With r²SCAN, we obtain for TlGaO2 [Ima2] a cell volume per atom of 15.7 Å³ per atom. Calculations on the (110) facet of NbGaGe [Fdd2, No. 43] with r²SCAN (remark: on (110), next to Nb) yield a r2SCAN activation energy for dissociation of adsorbed H₂ of 0.24 eV and a transition-state energy E_TS for dissociative adsorption of H₂ (r²SCAN) of -0.21 eV. With r²SCAN, we obtain for Rb₄MgW₂O₆F₆ [R-3m, No. 166] a bulk modulus B of 49 GPa. Calculations on Pt₄Ga₃Ge₄ [R-3m, No. 166] with r²SCAN yield a cell volume per atom of 17.3 Å³ per atom. With r²SCAN, we obtain for Ni₂Pt₃Si₃ [Pbam, No. 55] an E_f of -0.44 eV/atom. Calculations on LiYMg₆ [P-43m, No. 215] with r²SCAN yield a bulk modulus B of 35 GPa. Calculations on NbSbO₅ [Cc, No. 9] with HSE06 yield a calculated energy band gap of 4.16 eV. Calculations on TaVB2 [Pmc21] with r²SCAN yield a G-modulus of 230 GPa and a Young's modulus of 546 GPa. Calculations on GaSeBr [R3m, No. 160] with HSE06+D3 yield an E_f of -0.81 eV/atom. Calculations on TiCoB₃ [Cmcm, No. 63] with r²SCAN yield an E_f of -0.75 eV/atom. Calculations on Sr2Pd2Au15 [R-3m] with r²SCAN yield an E_f of -0.32 eV/atom. With HSE06, we obtain for LuAgS₂ [P3m1, No. 156] a total magnetic moment per atom of 0.00 μB per atom.